{"formula": "Nd-doped tetragonal (P42/nmc) ZrO₂ with Nd on 6.25% of cation sites and compensating vacancies on 1.56% of O sites", "case": "in-plane cell vectors of the polar phase's (001) plane scaled by +2% biaxial strain, own orientation of lowest energy, one special quasi-random Zr₃₀Nd₂O₆₃ cell", "xc": "r2SCAN+rVV10", "remark": "the tetragonal cell is distorted, and is tetragonal only on average", "average Born effective charge of Nd [e]": 4.12, "average Born effective charge of Zr [e]": 5.31, "average Born effective charge of O [e]": -2.66}
{"formula": "polar Pca2₁ HfO₂ containing Nd on 6.25% of cation sites together with compensating O-site vacancies on 1.56% of O sites", "case": "(111) epitaxial film, +2% biaxial strain, alloy modeled by one Hf₃₀Nd₂O₆₃ SQS", "xc": "r2SCAN+rVV10", "average Born effective charge of Nd [e]": 4.13, "average Born effective charge of Hf [e]": 5.18, "average Born effective charge of O [e]": -2.60}